Relaxed structures from a DFT study of interstitial Ta in Ga3AlP4 (P-43m)

They can include metastable forms and reference structures, such as a clean host or a free molecule. Learned potentials proposed many of the starting structures, and made any amorphous part.

A periodic cell (Al12Ga36P48Ta, charge -1), relaxed in r2SCAN:
97
Lattice="5.4595 10.9189 5.4595 5.4595 5.4595 -10.9189 -5.4595 10.9189 -5.4595" pbc="T T T"
Al 0.018 16.384 -16.357
P 1.315 17.758 -14.991
Ga 2.726 10.927 -13.645
Ga 2.621 16.281 -13.531
P 4.092 23.209 -12.278
P 1.331 14.937 -12.237
P 4.072 17.774 -12.235
Al 0.002 10.914 -10.91
Al 5.461 10.924 -10.911
Ga 2.758 13.613 -10.889
Al 0.001 16.378 -10.905
Al 5.435 16.392 -10.934
Ga 2.708 19.118 -10.919
Al 5.444 21.847 -10.906
P 4.107 9.547 -9.565
P 1.366 12.277 -9.55
P 6.821 12.29 -9.555
P -1.353 15.003 -9.552
P 6.817 17.738 -9.555
P 4.082 20.479 -9.551
P 4.099 15.02 -9.548
P 1.356 17.751 -9.548
Ga 2.735 5.458 -8.187
Ga 5.465 8.193 -8.173
Ga -2.701 10.916 -8.16
Ga 2.756 10.918 -8.207
Ga 8.182 10.921 -8.181
Ga 0.008 13.632 -8.162
Ga 5.46 13.645 -8.191
Ga 2.722 16.377 -8.188
Ga 5.456 19.11 -8.193
Ga 2.721 21.839 -8.189
Ga 5.434 24.538 -8.202
P 1.441 9.481 -6.895
P 4.105 6.811 -6.818
P 6.809 9.577 -6.814
P -1.298 12.235 -6.808
P 4.099 12.291 -6.825
P 1.359 15.027 -6.822
P 6.825 15.009 -6.828
P 4.098 17.741 -6.829
P 1.365 20.474 -6.827
P 6.822 20.476 -6.826
P 4.083 23.192 -6.815
Al 0.116 10.812 -5.57
Ga 2.727 2.728 -5.452
Al 0.006 5.461 -5.462
Ga -2.709 8.222 -5.458
Ga 2.752 8.163 -5.452
Al 5.447 10.92 -5.454
Ga 2.701 13.632 -5.469
Ga 8.187 13.646 -5.455
Ga -2.829 13.749 -5.546
Al 5.459 16.364 -5.471
Ga 2.73 19.104 -5.463
Ga 8.194 19.104 -5.467
Al -0.011 16.365 -5.446
P -1.303 9.577 -4.158
P 1.348 12.238 -4.164
P 1.36 6.83 -4.094
P 4.096 9.55 -4.086
Ta -1.407 12.319 -4.051
P 6.812 12.29 -4.093
P 4.087 15.007 -4.114
P 9.55 15.012 -4.098
P -1.379 15.071 -4.083
P 1.359 17.75 -4.103
P 6.827 17.726 -4.117
P 4.094 20.465 -4.101
Ga 2.756 5.482 -2.754
Ga 2.701 10.921 -2.753
Ga 2.758 16.402 -2.755
Ga 5.465 19.084 -2.754
Ga -0.003 8.22 -2.744
Ga 5.455 8.184 -2.722
Ga 5.447 13.651 -2.73
Ga 0.007 19.113 -2.719
Ga 0.087 13.76 -2.626
P 1.33 4.133 -1.431
P -1.348 6.827 -1.372
P 4.095 6.831 -1.351
P 1.354 9.571 -1.363
P 4.092 12.272 -1.37
P 6.822 15.012 -1.367
P 4.102 17.746 -1.365
P 1.363 20.484 -1.36
P 1.426 15.06 -1.326
Ga 2.717 8.196 -0.004
Al 5.461 10.911 -0.001
Ga 2.751 13.626 0.019
P 4.096 9.551 1.363
P 6.833 12.268 1.368
P 4.094 15.019 1.365
P 1.369 17.75 1.352
Ga 2.728 10.91 2.727
Ga 5.442 13.623 2.708
P 4.096 12.267 4.094

A periodic cell (Al12Ga36P48Ta, atomic moments summing to 0.6 μB), relaxed in r2SCAN:
97
Lattice="5.4595 10.9189 5.4595 5.4595 5.4595 -10.9189 -5.4595 10.9189 -5.4595" pbc="T T T"
P 1.293 17.741 -15.023
Ga 2.729 10.917 -13.642
Ga 2.606 16.298 -13.513
P 4.089 23.203 -12.276
P 1.321 14.934 -12.228
P 4.108 17.755 -12.208
Al 0.002 10.908 -10.911
Al 5.457 10.932 -10.916
Ga 2.753 13.608 -10.881
Al -0.004 16.372 -10.888
Al 5.46 16.364 -10.903
Ga 2.718 19.121 -10.912
Al 5.447 21.855 -10.896
P 4.112 9.544 -9.574
P 1.354 12.275 -9.542
P 6.818 12.287 -9.549
P -1.363 14.993 -9.543
P 4.096 15.006 -9.54
P 1.361 17.748 -9.55
P 6.819 17.739 -9.543
P 4.089 20.48 -9.545
Ga 2.731 5.45 -8.183
Ga 5.462 8.192 -8.176
Ga -2.715 10.908 -8.154
Ga 2.769 10.922 -8.223
Ga 8.175 10.923 -8.173
Ga 5.454 13.639 -8.177
Ga 2.728 16.377 -8.189
Ga 8.185 16.37 -8.186
Ga 5.455 19.106 -8.184
Ga 2.722 21.835 -8.18
Ga 5.43 24.532 -8.207
Ga 0 13.633 -8.148
P 1.471 9.453 -6.925
P 4.115 6.798 -6.819
P 6.813 9.564 -6.816
P -1.314 12.226 -6.767
P 4.087 12.281 -6.814
P 1.361 15.025 -6.822
P 6.825 15.003 -6.83
P 4.094 17.738 -6.823
P 9.548 17.73 -6.825
P 1.363 20.467 -6.824
P 6.825 20.472 -6.825
P 4.089 23.19 -6.813
Al 0.149 10.751 -5.601
Ga -2.717 8.215 -5.462
Al 5.448 10.916 -5.45
Ga 2.695 13.635 -5.461
Ga 8.181 13.641 -5.454
Ga -2.852 13.773 -5.52
Al 0.01 16.391 -5.461
Al 5.452 16.353 -5.474
Al 10.909 16.359 -5.46
Ga 2.737 19.113 -5.458
Ga 8.188 19.099 -5.464
Ga 2.764 8.145 -5.447
P -1.302 9.592 -4.153
P 1.353 6.829 -4.098
P 4.087 9.554 -4.09
P 1.309 12.233 -4.143
Ta -1.386 12.284 -4.072
P 6.817 12.279 -4.091
P 4.086 14.997 -4.104
P 9.543 15.004 -4.094
P -1.365 15.081 -4.102
P 6.827 17.709 -4.12
P 1.37 17.756 -4.097
P 4.097 20.472 -4.087
Ga 2.754 5.485 -2.758
Ga 2.763 16.403 -2.752
Ga 5.461 19.065 -2.768
Ga 0.005 8.215 -2.733
Ga 5.456 8.191 -2.73
Ga 2.697 10.912 -2.738
Ga 5.454 13.642 -2.726
Ga -0.006 19.104 -2.729
Ga 0.06 13.783 -2.602
P 1.321 4.139 -1.439
P -1.357 6.831 -1.374
P 4.099 6.831 -1.364
P 1.364 9.554 -1.35
P 4.091 12.269 -1.37
P 6.822 15.007 -1.363
P 4.104 17.747 -1.36
P 1.355 20.467 -1.366
P 1.432 15.068 -1.314
Ga 2.73 8.182 0.007
Al 5.46 10.906 0
Ga 2.752 13.615 0.024
Ga 8.185 13.641 0.006
Al 5.463 16.371 -0.002
P 4.09 9.554 1.366
P 6.834 12.264 1.368
P 4.094 15.013 1.366
P 1.38 17.751 1.362
Ga 5.439 13.611 2.705

A periodic cell (Al12Ga36P48Ta, charge +2, atomic moments summing to 1.9 μB), relaxed in r2SCAN:
97
Lattice="5.4595 10.9189 5.4595 5.4595 5.4595 -10.9189 -5.4595 10.9189 -5.4595" pbc="T T T"
P 1.359 17.738 -15.011
Ga 2.583 16.214 -13.499
P 4.09 17.74 -12.276
P 4.093 23.197 -12.284
P 1.279 14.908 -12.196
Al 5.437 10.944 -10.905
Ga 2.748 13.603 -10.871
Al -0.024 16.38 -10.877
Ga 2.707 19.125 -10.907
Al 5.439 21.862 -10.885
P 4.105 9.538 -9.572
P 6.823 12.279 -9.552
P 1.365 17.74 -9.552
P 6.815 17.733 -9.551
P 4.093 20.466 -9.55
P 1.353 12.259 -9.54
P -1.379 14.992 -9.541
P 4.095 15.009 -9.55
Ga 5.455 8.201 -8.168
Ga 2.771 10.921 -8.214
Ga 8.167 10.92 -8.164
Ga 5.46 13.643 -8.181
Ga 0.017 13.653 -8.178
Ga 2.739 16.383 -8.19
Ga 8.184 16.363 -8.187
Ga 0.002 19.104 -8.184
Ga 5.457 19.099 -8.184
Ga 2.715 21.825 -8.19
Ga 8.185 21.827 -8.185
Ga 5.41 24.522 -8.207
P 1.454 9.46 -6.913
P 4.11 6.797 -6.83
P 6.813 9.556 -6.816
P -1.347 12.256 -6.795
P 4.092 12.279 -6.816
P 1.368 15.018 -6.83
P 6.823 15.002 -6.829
P 4.095 17.739 -6.821
P 9.551 17.729 -6.82
P 1.36 20.463 -6.826
P 6.822 20.468 -6.826
P 4.079 23.178 -6.818
Al 0.138 10.774 -5.594
Ga -2.875 13.785 -5.613
Ga 8.181 13.64 -5.462
Ga 2.725 13.657 -5.477
Al 0.012 16.37 -5.471
Al 5.454 16.356 -5.473
Ga 2.725 19.102 -5.464
Ga 8.181 19.096 -5.467
Al 5.454 21.82 -5.461
Ga 2.771 8.154 -5.449
Al 5.453 10.921 -5.445
P 1.352 6.835 -4.11
P -1.349 9.575 -4.112
P 4.091 9.551 -4.09
Ta -1.393 12.303 -4.062
P 1.338 12.259 -4.114
P 6.822 12.28 -4.095
P -1.371 15.009 -4.09
P 4.09 14.999 -4.096
P 9.548 15.009 -4.098
P 1.357 17.738 -4.1
P 6.822 17.717 -4.117
P 4.088 20.468 -4.093
Ga 2.748 5.495 -2.762
Ga 2.768 16.413 -2.757
Ga 5.451 19.07 -2.773
Ga 0.018 8.191 -2.713
Ga 2.727 10.894 -2.711
Ga 5.462 13.64 -2.73
Ga 8.183 16.368 -2.733
Ga -0.013 19.095 -2.74
Ga 2.713 21.812 -2.728
Ga 0.158 13.785 -2.581
P 1.279 4.168 -1.463
P -1.372 6.831 -1.375
P 4.097 6.818 -1.36
P 1.37 9.543 -1.353
P 4.097 12.273 -1.37
P 6.823 15.008 -1.368
P 4.109 17.752 -1.357
P 1.352 20.461 -1.374
P 1.461 15.094 -1.278
Ga 2.738 8.175 0.011
Al 0.011 10.894 0.007
Al 5.458 10.897 -0.002
Ga 2.762 13.606 0.035
Ga 8.181 13.638 -0.006
Al 5.463 16.365 -0.005
Ga 2.713 19.108 -0.02
Al -0.006 21.811 -0.012
P 4.09 9.549 1.365
P 6.826 12.27 1.359
P 4.094 15.014 1.365
P 1.374 17.751 1.372
Ga 5.424 13.603 2.695

A periodic cell (Al12Ga36P48Ta, charge +4, atomic moments summing to 0.5 μB), relaxed in r2SCAN:
97
Lattice="5.4595 10.9189 5.4595 5.4595 5.4595 -10.9189 -5.4595 10.9189 -5.4595" pbc="T T T"
P 1.351 17.736 -14.958
Ga 2.721 16.394 -13.418
P 4.084 12.286 -12.29
P 4.088 23.204 -12.256
P 1.344 14.969 -12.241
P 4.134 17.774 -12.237
Al 5.466 10.951 -10.908
Ga 2.76 13.641 -10.887
Al 0.014 16.391 -10.899
Al 5.474 16.368 -10.881
Ga 2.725 19.113 -10.879
Al 5.45 21.805 -10.925
P 4.08 9.575 -9.584
P 1.374 12.262 -9.552
P -1.39 15.032 -9.563
P 6.819 17.758 -9.551
P 4.096 15.014 -9.538
P 1.366 17.743 -9.543
P 4.09 20.478 -9.545
P 6.794 23.159 -9.521
Ga 0.124 13.784 -8.3
Ga 0.005 8.185 -8.191
Ga 2.753 10.939 -8.174
Ga 8.174 10.946 -8.186
Ga 5.461 13.652 -8.181
Ga 2.744 16.392 -8.188
Ga 8.147 16.377 -8.193
Ga 0.009 19.11 -8.187
Ga 5.451 19.107 -8.19
Ga 2.725 21.841 -8.197
Ga 8.197 21.808 -8.174
Ga 5.449 24.564 -8.19
Ga 5.344 8.317 -8.084
P 9.513 17.781 -6.854
P 4.1 6.8 -6.82
P 1.411 9.517 -6.846
P 6.853 9.561 -6.814
P -1.295 12.281 -6.829
P 4.112 12.283 -6.819
P 1.387 15.027 -6.792
P 6.813 15.021 -6.821
P 4.097 17.746 -6.822
P 1.369 20.479 -6.834
P 6.814 20.474 -6.826
P 4.093 23.205 -6.834
Ta -2.738 10.933 -5.462
Al 0.218 10.935 -5.469
Ga 2.77 13.649 -5.458
Ga 8.152 13.648 -5.464
Ga -2.727 13.847 -5.477
Al 0.005 16.402 -5.464
Al 5.451 16.381 -5.462
Al 10.727 16.395 -5.473
Ga 2.721 19.106 -5.494
Ga 8.152 19.121 -5.451
Al 5.462 21.849 -5.482
Ga 2.767 8.185 -5.437
Al 5.465 10.924 -5.449
P 1.371 6.821 -4.115
P -1.36 9.544 -4.089
P 4.112 9.554 -4.092
P 1.413 12.309 -4.055
P 6.823 12.285 -4.094
P -1.34 15.043 -4.065
P 4.104 15.016 -4.097
P 9.521 14.999 -4.077
P 6.813 17.748 -4.098
P 1.389 17.751 -4.093
P 4.113 20.454 -4.122
Ga -0.132 19.011 -2.85
Ga 2.729 21.863 -2.927
Ga 2.752 5.498 -2.725
Ga 2.776 10.912 -2.712
Ga 0.017 13.65 -2.719
Ga 5.459 13.645 -2.736
Ga 2.725 16.347 -2.741
Ga 8.162 16.392 -2.725
Ga 0.107 8.129 -2.643
P 1.338 4.131 -1.401
P 4.103 6.84 -1.357
P 4.105 12.296 -1.361
P 1.371 15.012 -1.362
P 6.822 15.013 -1.375
P 4.127 17.701 -1.393
P 1.367 20.428 -1.354
P 1.387 9.583 -1.35
Ga 2.731 8.187 0.002
Al 5.458 10.91 -0.03
Ga 2.728 13.637 0
Ga 8.202 13.664 -0.036
Al 5.472 16.348 0.007
Ga 2.726 18.885 -0.002
P 6.796 12.324 1.327
P 1.366 6.841 1.366
P 4.074 9.593 1.353
P 4.085 15.016 1.357
Ga 5.442 13.661 2.717

A periodic cell (Al6Ga18P24Ta, charge +3, atomic moments summing to 1 μB), relaxed in r2SCAN with forces of up to 0.14 eV/Å left:
49
Lattice="-5.4595 -5.4595 5.4595 -5.4595 5.4595 5.4595 -5.4595 0 -10.9189" pbc="T T T"
P -6.813 1.319 -6.847
Ga -8.167 -2.545 -5.48
Ga -8.183 2.559 -5.454
Al -5.449 0.008 -5.443
P -9.569 -4.093 -4.091
P -6.792 -1.342 -4.067
P -9.56 1.307 -4.077
Ga -10.826 2.796 -2.826
Ga -10.985 -2.671 -2.655
Ga -8.155 0.003 -2.71
Ga -2.744 -0.02 -2.735
Ga -5.329 2.655 -2.639
P -9.511 -1.389 -1.371
P -4.101 -1.363 -1.375
P -12.248 1.422 -1.402
P -6.815 1.377 -1.365
P -6.791 -4.064 -1.341
P -9.567 4.069 -1.332
Ga -8.159 -2.726 0.029
Ta -13.627 0 -0.012
Al -10.768 0.003 0.003
Al -5.457 -0.013 -0.009
Al -0.196 -0.011 -0.014
Ga -8.17 2.717 0.005
P -9.53 -4.098 1.346
P -4.089 1.362 1.346
P -6.839 4.113 1.346
P -12.268 -1.405 1.408
P -6.812 -1.355 1.369
P -1.42 -1.398 1.388
P -9.524 1.383 1.388
Ga -5.549 2.658 2.623
Ga -5.473 -2.729 2.721
Ga -8.166 -0.006 2.726
Ga -2.766 0.004 2.72
Ga -10.904 2.727 2.73
Ga -13.622 -0.009 2.908
P -6.864 -4.07 4.058
P -9.526 -1.335 4.109
P -4.131 -1.344 4.071
P -6.828 1.378 4.098
P -4.143 4.073 4.095
Ga -8.204 -2.736 5.449
Al -5.477 0.008 5.441
Ga -8.213 2.727 5.426
Al -10.917 -0.009 5.459
P -6.816 -1.385 6.8
P -9.582 1.393 6.802
Ga -8.191 0.02 8.028

A periodic cell (Al6Ga18P24Ta, charge +5), relaxed in HSE06 with forces of up to 0.14 eV/Å left:
49
Lattice="-5.4595 -5.4595 5.4595 -5.4595 5.4595 5.4595 -5.4595 0 -10.9189" pbc="T T T"
P -6.812 1.292 -6.867
Ga -8.2 -2.506 -5.473
Ga -8.198 2.507 -5.475
Al -5.462 -0.003 -5.439
P -9.579 -4.104 -4.097
P -6.792 -1.365 -4.071
P -9.584 1.293 -4.08
Ga -10.798 2.864 -2.881
Ga -8.152 -0.006 -2.73
Ga -2.771 -0.029 -2.741
Ga -11.055 -2.598 -2.613
Ga -5.305 2.573 -2.595
P -9.484 -1.411 -1.393
P -4.125 -1.363 -1.385
P -12.279 1.361 -1.388
P -6.845 1.356 -1.364
P -6.791 -4.078 -1.35
P -9.58 4.049 -1.31
Ga -8.15 -2.744 0.032
Ta -13.657 0.004 -0.017
Al -10.7 -0.012 -0.009
Al -5.472 -0.023 -0.015
Al -0.24 -0.012 -0.018
Ga -8.16 2.704 0.02
P -9.544 -4.106 1.323
P -12.29 -1.378 1.349
P -4.093 1.353 1.331
P -6.814 -1.365 1.356
P -1.456 -1.414 1.365
P -9.523 1.373 1.391
P -6.843 4.122 1.354
Ga -5.629 2.571 2.563
Ga -5.493 -2.746 2.702
Ga -8.165 -0.028 2.713
Ga -2.785 -0.004 2.701
Ga -10.902 2.713 2.728
Ga -13.649 -0.011 2.948
P -6.872 -4.087 4.039
P -4.145 -1.363 4.042
P -9.552 -1.338 4.079
P -6.852 1.356 4.108
P -4.114 4.078 4.086
Ga -8.234 -2.757 5.409
Al -10.928 -0.03 5.445
Al -5.476 -0.002 5.411
Ga -8.248 2.715 5.396
P -6.82 -1.408 6.74
P -9.605 1.381 6.781
Ga -8.211 -0.013 7.944

A periodic cell (Al6Ga18P24Ta, charge +4, net moment 1 μB), relaxed in HSE06:
49
Lattice="-5.4595 -5.4595 5.4595 -5.4595 5.4595 5.4595 -5.4595 0 -10.9189" pbc="T T T"
P -6.822 1.298 -6.857
Ga -8.196 -2.525 -5.48
Ga -8.195 2.551 -5.478
Al -5.467 -0.007 -5.441
P -9.574 -4.087 -4.1
P -6.797 -1.363 -4.071
P -9.571 1.299 -4.094
Ga -10.81 2.809 -2.841
Ga -11.038 -2.653 -2.655
Ga -8.157 -0.006 -2.732
Ga -2.766 -0.024 -2.739
Ga -5.322 2.6 -2.631
P -6.799 -4.079 -1.351
P -9.503 -1.417 -1.407
P -4.122 -1.365 -1.384
P -12.279 1.389 -1.386
P -6.839 1.364 -1.37
P -9.58 4.055 -1.317
Ga -8.158 -2.738 0.02
Ta -13.65 -0.003 -0.018
Al -10.726 -0.033 -0.017
Al -5.47 -0.014 -0.017
Al -0.216 -0.032 -0.015
Ga -8.167 2.708 0.013
P -9.54 -4.11 1.321
P -4.096 1.358 1.337
P -12.267 -1.374 1.383
P -6.814 -1.365 1.353
P -1.436 -1.418 1.382
P -9.533 1.366 1.377
P -6.844 4.118 1.355
Ga -5.611 2.596 2.594
Ga -5.491 -2.746 2.705
Ga -8.171 -0.025 2.709
Ga -2.781 -0.008 2.707
Ga -10.906 2.711 2.725
Ga -13.644 -0.022 2.922
P -4.148 -1.359 4.047
P -6.865 -4.091 4.052
P -9.553 -1.339 4.077
P -6.857 1.355 4.107
P -4.139 4.083 4.065
Ga -8.23 -2.75 5.414
Al -10.928 -0.025 5.446
Al -5.479 -0.003 5.417
Ga -8.239 2.723 5.41
P -6.825 -1.402 6.752
P -9.597 1.38 6.784
Ga -8.214 -0.02 7.976

A periodic cell (Al6Ga18P24Ta, charge +3, net moment 2 μB), relaxed in HSE06:
49
Lattice="-5.4595 -5.4595 5.4595 -5.4595 5.4595 5.4595 -5.4595 0 -10.9189" pbc="T T T"
P -6.814 1.371 -6.83
Ga -8.308 -2.522 -5.655
Ga -8.212 2.734 -5.494
Al -10.902 5.417 -5.47
Al -5.47 0.047 -5.438
P -9.49 -4.119 -4.098
P -12.274 -1.357 -4.1
P -6.835 -1.357 -4.092
P -9.558 1.371 -4.104
P -12.27 4.095 -4.073
Ga -10.933 -2.734 -2.762
Ga -8.195 0.043 -2.737
Ga -2.672 0.041 -2.734
Ga -10.948 2.697 -2.742
Ga -5.261 -2.536 -2.624
P -9.473 -1.444 -1.457
P -6.823 1.373 -1.378
P -3.994 -1.261 -1.263
P -12.31 1.333 -1.316
P -9.668 3.982 -1.243
Al -10.804 -0.16 -0.126
Ga -8.167 -2.74 -0.003
Al -5.478 0.042 0.029
Ga -8.159 2.703 0.032
P -6.836 -1.364 1.339
P -9.535 -4.091 1.365
P -12.281 -1.351 1.36
P -9.603 1.33 1.361
Ta -12.348 1.39 1.42
P -4.094 1.393 1.355
P -6.829 4.099 1.362
Ga -5.491 -2.753 2.687
Ga -10.883 -2.724 2.749
Ga -8.197 -0.049 2.75
Ga -2.713 0.048 2.686
Ga -5.469 2.724 2.717
Ga -13.785 -0.257 2.895
P -4.199 -1.255 3.982
P -12.26 1.339 4.038
P -6.783 -4.084 4.123
P -9.538 -1.387 4.104
P -6.853 1.375 4.062
P -4.112 4.073 4.085
Ga -8.171 -2.733 5.464
Al -10.887 -0.044 5.456
Al -5.506 0.045 5.462
Ga -8.153 2.705 5.49
P -9.554 1.36 6.819
Ga -8.229 -0.052 8.181

A periodic cell (Al6Ga18P24Ta, charge +2, net moment 3 μB), relaxed in HSE06:
49
Lattice="-5.4595 -5.4595 5.4595 -5.4595 5.4595 5.4595 -5.4595 0 -10.9189" pbc="T T T"
P -6.822 1.37 -6.817
Ga -8.35 -2.588 -5.628
Ga -8.205 2.746 -5.478
Al -5.471 0.025 -5.442
P -9.546 -4.116 -4.106
P -12.28 -1.36 -4.095
P -6.819 -1.379 -4.102
P -9.55 1.369 -4.1
P -12.263 4.097 -4.076
Ga -10.939 -2.748 -2.754
Ga -8.176 0.017 -2.753
Ga -2.684 0.038 -2.747
Ga -10.937 2.696 -2.735
Ga -5.285 -2.586 -2.578
P -9.472 -1.45 -1.459
P -6.823 1.37 -1.383
P -3.996 -1.268 -1.271
P -12.297 1.332 -1.335
P -9.638 4 -1.27
Al -10.787 -0.137 -0.143
Ga -8.175 -2.753 -0.001
Al -5.478 0.038 0.024
Ga -8.166 2.7 0.024
P -6.843 -1.359 1.342
P -12.267 -1.333 1.347
P -9.552 -4.091 1.365
P -9.585 1.331 1.358
Ta -12.309 1.393 1.391
P -4.095 1.388 1.358
P -6.825 4.094 1.36
Ga -10.898 -2.713 2.739
Ga -5.492 -2.743 2.686
Ga -8.202 -0.031 2.747
Ga -2.709 0.042 2.694
Ga -5.469 2.724 2.724
Ga -13.789 -0.168 2.877
P -4.186 -1.266 3.995
P -6.799 -4.083 4.104
P -9.543 -1.38 4.103
P -12.254 1.347 4.085
P -6.846 1.371 4.078
P -4.11 4.078 4.086
Al -5.452 5.432 5.438
Ga -8.177 -2.731 5.459
Al -10.888 -0.03 5.46
Al -5.497 0.037 5.47
Ga -8.153 2.711 5.497
P -9.552 1.361 6.826
Ga -8.22 -0.035 8.19

A periodic cell (Al6Ga18P24Ta, charge +1, net moment 2 μB), relaxed in HSE06:
49
Lattice="-5.4595 -5.4595 5.4595 -5.4595 5.4595 5.4595 -5.4595 0 -10.9189" pbc="T T T"
Ga -8.156 0.019 -8.203
P -6.806 1.372 -6.821
P -9.555 4.055 -6.822
Ga -8.267 -2.569 -5.561
Ga -8.176 2.742 -5.452
Al -10.893 5.407 -5.456
Al -10.932 0.015 -5.437
Al -5.448 0.038 -5.444
P -9.525 -4.171 -4.081
P -12.263 -1.382 -4.092
P -6.805 -1.289 -4.095
P -9.548 1.369 -4.087
P -12.268 4.07 -4.073
Ga -10.903 -2.769 -2.765
Ga -13.653 -0.056 -2.712
Ga -8.175 0.028 -2.728
Ga -2.687 0.018 -2.735
Ga -10.947 2.678 -2.712
Ga -5.338 -2.574 -2.628
P -9.454 -1.469 -1.449
P -6.814 1.367 -1.355
P -4.011 -1.311 -1.284
P -12.272 1.288 -1.325
P -9.633 3.981 -1.254
Al -10.771 -0.149 -0.138
Ga -8.139 -2.773 -0.001
Al -5.465 0.015 0.028
Ga -8.174 2.68 0.056
P -9.531 -4.089 1.374
P -6.813 -1.385 1.36
P -12.259 -1.313 1.363
P -9.575 1.284 1.36
Ta -12.295 1.388 1.397
P -4.083 1.365 1.372
P -6.817 4.072 1.381
Ga -5.467 -2.77 2.707
Ga -10.904 -2.717 2.74
Ga -8.194 -0.052 2.748
Ga -5.46 2.702 2.741
Ga -13.784 -0.172 2.909
P -4.151 -1.309 4.03
P -6.786 -4.113 4.119
P -9.531 -1.403 4.115
P -12.257 1.293 4.097
P -6.834 1.343 4.092
Ga -8.162 -2.754 5.469
Al -10.89 -0.056 5.469
Ga -8.157 2.685 5.5
P -9.542 1.328 6.837

A periodic cell (Al6Ga18P24Ta, net moment 1 μB), relaxed in HSE06:
49
Lattice="-5.4595 -5.4595 5.4595 -5.4595 5.4595 5.4595 -5.4595 0 -10.9189" pbc="T T T"
Ga -8.148 0.017 -8.205
P -6.801 1.368 -6.825
P -9.547 4.06 -6.814
Ga -8.28 -2.584 -5.556
Al -10.938 0.011 -5.431
Al -5.456 0.02 -5.439
Ga -8.179 2.719 -5.449
Al -10.88 5.425 -5.443
P -9.541 -4.126 -4.092
P -12.282 -1.376 -4.091
P -6.808 -1.321 -4.092
P -9.562 1.364 -4.082
P -12.269 4.077 -4.089
Ga -10.903 -2.753 -2.763
Ga -13.637 -0.038 -2.694
Ga -8.163 0.02 -2.742
Ga -2.68 0.018 -2.748
Ga -10.955 2.684 -2.708
Ga -5.444 2.72 -2.719
Ga -5.337 -2.586 -2.619
P -9.457 -1.448 -1.445
P -4 -1.305 -1.288
P -12.264 1.302 -1.309
P -6.814 1.363 -1.345
P -9.614 4 -1.276
Al -10.802 -0.165 -0.098
Ga -8.138 -2.757 0
Al -5.467 0.007 0.028
Ga -8.177 2.686 0.057
P -12.23 -1.385 1.334
P -9.528 -4.095 1.366
P -6.812 -1.375 1.378
P -9.584 1.3 1.351
Ta -12.309 1.364 1.417
P -4.082 1.359 1.369
P -6.801 4.069 1.382
Ga -5.466 -2.771 2.709
Ga -8.211 -0.036 2.734
Ga -5.453 2.701 2.748
Ga -13.739 -0.188 2.857
P -4.152 -1.302 4.029
P -6.788 -4.119 4.118
P -9.543 -1.395 4.113
P -12.246 1.336 4.111
P -6.836 1.337 4.093
Ga -8.168 -2.75 5.462
Al -10.908 -0.037 5.46
Ga -8.16 2.682 5.502
P -9.542 1.32 6.841

A periodic cell (Al6Ga18P24Ta, charge -1), relaxed in HSE06 with forces of up to 0.10 eV/Å left:
49
Lattice="-5.4595 -5.4595 5.4595 -5.4595 5.4595 5.4595 -5.4595 0 -10.9189" pbc="T T T"
Ga -8.157 0.027 -8.21
P -6.823 1.379 -6.818
Ga -8.311 -2.639 -5.572
Al -10.938 0.015 -5.434
Al -5.48 0.011 -5.441
Ga -8.179 2.752 -5.444
P -9.597 -4.115 -4.1
P -6.815 -1.334 -4.102
P -9.559 1.375 -4.099
P -12.27 4.098 -4.103
Ga -10.926 -2.752 -2.758
Ga -8.164 0.007 -2.761
Ga -2.71 0.024 -2.771
Ga -13.642 -0.002 -2.704
Ga -10.94 2.699 -2.728
Ga -5.352 -2.63 -2.604
P -9.482 -1.439 -1.451
P -12.238 1.313 -1.354
P -6.82 1.375 -1.368
P -4.018 -1.306 -1.303
P -9.607 4.03 -1.302
Al -10.8 -0.096 -0.125
Ga -8.177 -2.752 -0.002
Al -16.361 -0.004 -0.012
Al -5.484 0.015 0.009
Ga -8.181 2.699 0.028
P -12.238 -1.329 1.317
P -9.571 1.309 1.306
P -9.565 -4.083 1.362
P -6.839 -1.355 1.365
Ta -12.313 1.403 1.4
P -4.095 1.369 1.355
P -6.807 4.087 1.365
Ga -10.936 -2.705 2.716
Ga -5.486 -2.745 2.693
Ga -8.224 0.006 2.721
Ga -5.46 2.721 2.738
Ga -13.761 -0.093 2.855
P -4.154 -1.303 4.025
P -6.82 -4.104 4.086
P -9.558 -1.371 4.094
P -12.27 1.355 4.147
P -6.832 1.353 4.095
P -4.094 4.084 4.092
Ga -8.184 -2.728 5.445
Al -10.911 -0.007 5.452
Ga -8.164 2.704 5.497
P -6.838 -1.364 6.824
P -9.552 1.345 6.833

A periodic cell (Al6Ga18P24Ta, charge +5), relaxed in DD-RSH-CAM with forces of up to 0.17 eV/Å left:
49
Lattice="-5.4595 -5.4595 5.4595 -5.4595 5.4595 5.4595 -5.4595 0 -10.9189" pbc="T T T"
P -6.806 1.287 -6.868
Ga -8.2 -2.506 -5.473
Ga -8.198 2.502 -5.475
Al -5.463 -0.003 -5.438
P -9.582 -4.106 -4.097
P -6.788 -1.363 -4.073
P -9.59 1.287 -4.079
Ga -10.802 2.862 -2.88
Ga -8.15 -0.006 -2.73
Ga -2.774 -0.026 -2.741
Ga -11.051 -2.6 -2.614
Ga -5.31 2.576 -2.597
P -9.484 -1.408 -1.39
P -4.129 -1.359 -1.382
P -12.275 1.359 -1.388
P -6.844 1.355 -1.36
P -9.587 4.048 -1.304
Ga -8.147 -2.743 0.032
Ta -13.658 0.002 -0.017
Al -10.703 -0.012 -0.01
Al -5.472 -0.021 -0.015
Al -0.237 -0.012 -0.017
Ga -8.159 2.706 0.023
P -9.548 -4.105 1.319
P -12.287 -1.379 1.348
P -4.094 1.351 1.327
P -6.81 -1.361 1.354
P -1.455 -1.411 1.362
P -9.527 1.37 1.388
P -6.839 4.128 1.356
Ga -5.623 2.574 2.565
Ga -5.493 -2.746 2.702
Ga -8.162 -0.026 2.713
Ga -2.787 -0.004 2.701
Ga -10.902 2.713 2.729
Ga -13.65 -0.014 2.951
P -6.868 -4.09 4.041
P -4.149 -1.361 4.044
P -9.556 -1.332 4.077
P -12.246 1.378 4.113
P -6.847 1.358 4.113
P -4.118 4.077 4.087
Ga -8.235 -2.755 5.405
Al -10.929 -0.031 5.445
Al -5.476 -0.002 5.41
Ga -8.251 2.716 5.396
P -6.813 -1.41 6.734
P -9.609 1.377 6.778
Ga -8.21 -0.017 7.941
